When Pt3Ti2NiAl9 (R3, #146) is calculated with r²SCAN, the V/N is 16.5 Å^3/atom. We ran TM on Sc substituting for Ta in TaNbMo2C2 (P3m1) (1 in 4) (remark: doubtful: it includes the strain energy of another functional's geometry) and found that its substitution energy is 0.18 eV. When Ga substituting for B in HfB12 (Fm-3m) (2.08% Ga) is calculated with HSE, the density of states within about 0.4 eV of the Fermi energy is 0.100 states/eV per atom. When a neutral S vacancy defect (site 5 of 6) in TiSn3S6Te2 (P3m1, #156) (36-atom supercell) is calculated with DFT-LDA, the density of states within about 0.4 eV of the Fermi energy is 0.283 states/eV per atom. We ran GGA-PBEsol on a (10-10) film of RuZn2Si (about 10 Å thick (on the ordered crystal's own axes), with Co for the outermost Ru) and found that its mean NN distance is 2.354 angstrom, its thickness t measured between outermost atomic centres is 8.693 angstrom and its separation between a replacement atom and the closest atom in the rest of the thin film is 2.176 angstrom. We ran GGA-PBEsol on a (101)-oriented Ca4PtAu surface (P4/mmm, #123) (4.0 Å thick) and found that its density of states within about 0.2 eV of the Fermi energy is 0.733 states/eV per atom. We ran r²SCAN on Ga substituting for Fe in Heusler FeCo2Ge (Fm-3m) (1 in 8) and found that its a-axis length is 5.703 angstrom, its average nearest-neighbor distance at the 8-coordinate dopant site is 2.491 angstrom and its volume change per atom is -0.029 %. We ran SevenNet-l3i5 (machine-learned potential) on Ta4Nb4Cr12Co3Ni (C2/m, #12) and found that its bulk modulus is 214 GPa. When the (111) surface of CmPd3 (Pm-3m) (7.1 Å film) is calculated with GGA-PBEsol (remark: not the ground state), the net magnetization is 1.77 μB/atom. We ran vdW-DF3-opt1 on a (10-10) slab of Hf2ZnC (ca. 8 Å thick, in the ordered crystal's own setting) and found that its WF is 3.99 eV. We ran GGA-PBEsol on an ultrathin sheet of ordered GaTe0.5S0.5 and found that its calculated widest band gap in the vicinity of the Fermi level is 1.323 eV and its calculated E_LUMO − E_HOMO is 1.323 eV. We ran SevenNet-0 (machine-learned potential) on Cu2HgSnS4 (Pmn2_1, #31) and found that its V/N is 21.9 Å^3/atom. When Ba2Au2Sn (Immm) is calculated with BEEF-vdW (remark: doubtful: it includes the strain energy of another functional's geometry), the heat of formation is -0.75 eV/atom. When mcbirneyite (copper(II) orthovanadate) is calculated with PBEsol+DMFT, the max. long-lived d moment (PM state) is 0.839 μ_B and the max. instantaneous d moment is 0.942 μ_B. We ran HISS+SOC on a (010)-oriented ordered Ba0.5Ca1.5Ge surface (Pmc2_1, #26) (9.0 Å thick) and found that its calculated band gap is 0.51 eV. When a (110)-oriented ScHfAu4 surface (P4/mmm, #123) (9.9 Å thick) is calculated with GGA-PBEsol, the surface energy σ is 1.38 J m-2. We ran GGA-PBEsol on the (311) surface of L12 TiPt3 (Pm-3m) (4.7 Å film) and found that its surface energy σ is 2.37 J m-2. When a Te substitutional on As in Sc4PAsSb2 (P2/m, #10) (substitution level 1/4) is calculated with GGA-PBEsol, the substitution energy is 0.26 eV. When neutral interstitial Br in ZrBr2I2 (C2/c, #15) (30-atom supercell) is calculated with DFT-LDA, the net spin magnetisation per cell is 1 μ_B and the largest local magnetic moment (spin contribution) is 0.353 μ_B. When a sheet of Hf3S4SeTe (Cm) (1 layer) is calculated with vdW-DF3-opt2, the heat of formation is -1.44 eV/atom. When a (010)-oriented barium disulfide surface (C2/c, #15) (4.7 Å thick) is calculated with GGA-PBEsol, the surface energy σ is 0.45 J m-2. When a (110)-oriented Ru4PdSi5 surface (P4/mmm, #123) (4.1 Å thick) is calculated with optB88-vdW (remark: doubtful: it includes the strain energy of another functional's geometry), the surface energy σ is 1.50 J m-2. We ran rMS-RPBEl on a Fe substitutional on Si (6-fold site) in Pt2Si3 (P6_3/mmc, #194) (dopant: Fe, 4.17%) and found that its density of states within about 0.4 eV of the Fermi energy is 0.279 states/eV per atom, its spin polarisation of the electronic states near the Fermi level is 1.03 %, its net spin magnetisation per cell is 3.284 μ_B and its largest local magnetic moment (spin contribution) is 3.143 μ_B. When P substituting for Se (site 1 of 4) in HfPt4S2Se8 (P-3m1) (12.5% P) is calculated with rVV10, the density of states within about 0.4 eV of the Fermi energy is 0.299 states/eV per atom.